Computed values

* garnet-type La3Lu2Ga3O12: an optimally tuned hybrid (PBE-based) tuned share of exact exchange at short range 27.0 %, spread of the Wannier function that it's tuned on 1.36 Å²
* orthorhombic BeGeN2 [C222]: an optimally tuned hybrid (PBE-based) tuned share of exact exchange at short range 25.7 %, spread of the Wannier function that it's tuned on 1.27 Å²
* W3TeO12 [P1]: an optimally tuned hybrid (PBE-based) tuned share of exact exchange at short range 23.2 %, spread of the Wannier function that it's tuned on 1.04 Å²
* orthorhombic BiSbS3 [Pnma]: an optimally tuned hybrid (PBE-based) tuned share of exact exchange at short range 19.8 %, spread of the Wannier function that it's tuned on 3.23 Å²